First-principles data

| compound | case | method | remark | result |
|---|---|---|---|---|
| a-InGaZnO (In:Ga:Zn = 1:4:1) | Ga atom (bonded to 4 O; 2.45 Å from the defect) at interstitial H (charge +1; as a hydroxyl; nearest metals In at 2.4 Å, Ga at 2.5 Å, Ga at 2.6 Å, Ga at 2.8 Å and Ga at 3.0 Å) | HSE06 on r2SCAN geometries | such values missed their lab check; a learned potential made the glass | ⁷¹Ga NMR quadrupolar coupling parameter C_Q -11.2 MHz |
| C2 on Rh(211) | - | rev-vdW-DF2 | - | shortest C–Rh bond length between adsorbate and surface 1.95 Å; C–C bond distance in the adsorbate 1.37 Å |
| amorphous InGaZnO4 of low density (5.53 g/cm³) | Zn atom (neighbours O at 2.02, 2.03 and 2.12 Å; H at 1.66 Å; nearest metal Zn at 2.80 Å; 1.54 Å from the defect) at an O vacancy holding one H (charge +1; as H on metal; the missing O was bonded to 1 In and 2 Zn; nearest metals Zn at 1.5 Å, Zn at 1.6 Å, In at 2.5 Å, Ga at 2.9 Å and Zn at 3.4 Å) | LAK ΔSCF on r2SCAN geometries | not checked against measurements; a learned potential made the glass; without the cell's charged background, about 0.2 eV higher per unit of positive charge | Zn 2p core-level binding energy shift relative to the Zn average in the defect-free film 0.44 eV |
| gas-phase reaction LaCl3 + H2O → LaCl2(OH) + HCl | - | ωB97M-V//PBE0-D3(BJ) | not checked against measurements | reaction enthalpy at 298 K 38.7 kJ mol⁻¹; Gibbs free energy of reaction at 298 K and 1 bar 36 kJ mol⁻¹; Gibbs free energy of reaction at 500 K and 1 bar 34 kJ mol⁻¹; Gibbs free energy of reaction at 700 K and 1 bar 31 kJ mol⁻¹ |
| amorphous SiO2 with 4.1 OH per 100 Å² of surface | reaction [C2H3O2]* + MoCl5 → Cl* + [C2H3O2]MoCl4 at a full inhibitor layer of acetic acid (bound by AcOH + OH* → C2H3O2* + H2O; 3.4 per nm²), less one molecule per cell,, surface cell area 1.45 nm², p = 10 Pa | transition-state theory on HSE06-D3(BJ)//r2SCAN+rVV10 | not checked against measurements; an unconfirmed saddle; one patch of a glass that a learned potential made; the slab has a lower form; with estimated vibrations | log10 of the forward rate constant from the adsorbed state (s⁻¹) at 400 °C -0.7 |
| H-passivated Si(111) with a single H on every outermost Si atom | reaction Si-H* + SiH2(NEt2)2 → Si-SiH2(NEt2)* + HNEt2 (ligand exchange on a hydrogen-ended surface), periodic cell with a 1.15 nm² cross section | r2SCAN+rVV10 | - | reaction-induced change in the cell's outward surface dipole, with any gaseous byproduct removed, relative to the surface before the step 0.25 e Å |
| hydroxyl-terminated monoclinic HfO2(-111) with 2.3 terminal and 2.3 bridged OH per nm² | band of the torsion of OH bonded to Hf (one mode per cell) at the reacting site before the step (O)2HfCl2* + H2O → (O)2HfCl(OH)* + HCl (earlier: HfCl4 binds at O-H and loses Cl as HCl, then the grafted group loses Cl as HCl to another O-H), lateral cell size 1.3 nm² | GGA-PBEsol | such values missed their lab check in r2SCAN+rVV10 | ν̃_harm 541 cm^-1 |
| (0001)-oriented 4H-SiC whose topmost Si atoms each carry one OH | reaction OH* + BuSH → SBu* + H2O (BuSH = butanethiol), surface cell area 0.98 nm², p = 10 Pa | transition-state theory on optB88-vdW//r2SCAN+rVV10 | r2SCAN+rVV10 missed its lab check on sticking probabilities; a higher saddle may lie on the way; on the hexagonally stacked one of this polytype's two terraces | log10 of the net turnover frequency in s⁻¹ at 150 °C, neglecting competing reactions -35.2; log10 of the net turnover frequency in s⁻¹ at 250 °C, neglecting competing reactions -28.9; log10 of the net turnover frequency in s⁻¹ at 350 °C, neglecting competing reactions -24.7; log10 of the net turnover frequency in s⁻¹ at 450 °C, neglecting competing reactions -21.6 |